First-principles data

compound  symmetry  theory  B_0 [GPa]
cubic AlNaFr2Cl6  Fm-3m, cubic  GGA-PBEsol  23
monoclinic Ag2La2O5  C2/m, monoclinic  GGA-PBEsol  111